At the WC level, SnBi4S7 (space group Cm, No. 8) (-4.5% uniaxial deformation along [100], cell otherwise fixed) shows an electron effective mass of 0.23 m_0.
At the rev-vdW-DF2 level, Nb2O5 (space group P-1, No. 2) shows an electron effective mass of 1.42 m_0. Experimentally, Nb2O5 (α) has an electron mass of 4 m_e (oxygen-deficient, n-type, Seebeck effect).
According to r2SCAN+D3(BJ), Kr (space group Fm-3m) (+1% biaxial strain in the (111) plane) has an electron effective mass of 0.47 m_0. Experimentally, unstrained Kr (solid, Fm-3m) has an electron mass of 0.5 m_e (from Wannier series of methyl iodide impurity, impurity absorption spectra).
At the DFT-PBEsol level, Na2AgCuTe2 (space group P-6m2, No. 187) (remark: doubtful: the gap is so narrow that the bands may be inverted) shows an electron effective mass of 0.05 m_0.
According to GLLB-SC, Mg3Cd3S4Se2 (space group P3m1, No. 156) has an electron effective mass of 0.23 m_0.
According to DFT-PBEsol, ordered Na0.5Li0.5ScS2 (space group P3m1, No. 156) has an electron effective mass of 0.77 m_0.
At the DFT-PBEsol level, CuAlSeS (space group P-4, No. 81) shows an electron effective mass of 0.16 m_0.
At the BLYP+D3 level, HP1-SiS2 (remark: doubtful) shows an electron effective mass of 0.62 m_0.
According to r2SCAN+D3(BJ)-ATM, C6H2B2Cl2O4 (space group P-1, No. 2) (6 GPa) has an electron effective mass of 1.20 m_0.
According to DFT (r2SCAN), La3AlO6 (space group R-3) (at 9 GPa) (remark: doubtful) has an electron effective mass of 2.56 m_0.
At the rSCAN level, Pb3ZrTi2O9 (space group P4/mmm, No. 123) (6 GPa) shows an electron effective mass of 0.76 m_0.
At the DFT-PBEsol level, SrCuSF (space group P4/nmm, No. 129) (-3.6% axial strain in the [001] direction) shows an electron effective mass of 0.32 m_0.
According to SCAN, Cs2Au2HfSe4 (space group C222, No. 21) (same cell size and shape as Cs2Ag2HfSe4) has an electron effective mass of 0.26 m_0.
According to mBJ, C3H9ClSn (space group P21/m, No. 11) (2 GPa) has an electron effective mass of 1.64 m_0.
According to HISS, C8H10N2 (space group P21/c, No. 14) has an electron effective mass of 1.44 m_0.
At the DFT-PBEsol level, Fe2P2O7 (space group C2/m, No. 12) (remark: doubtful: the gap is so narrow that the bands may be inverted) shows an electron effective mass of 8.85 m_0.